When Se on C's site in 3C-SiC in F-43m (charge +1, 1 unpaired electron, no free-carrier scattering, 1e20 defects/cm³) is calculated with HSE06 (partly with r²SCAN force constants) + T-matrix and Boltzmann transport (remark: the same calculation in r2SCAN missed its lab check on dopants that give free carriers; leaves out scattering by the defect's spin or reorientation; may not be converged in the phonon mesh), the lattice thermal conductivity at 300 K with defect scattering from the mass difference only is 236 W/mK.